Calculated properties

The H-H pair (H_{i}–H_{i}) in monoclinic hafnia in P21/c (M_tot = 0 μ_B at q = +2, M_tot = 1 μ_B at q = +1) was studied in HSE06 hybrid DFT (remark: one charge is never the lowest (negative U); the pair isn't bound at some charges; the host also self-traps holes; such energies were too low in their lab check), where its vertical PL energy, valence band hole captured by the defect at q = +1 equals 4.35 eV.